When cubic F6GeRb2 is calculated with r2SCAN+rVV10, the E_f is -3.04 eV atom⁻¹.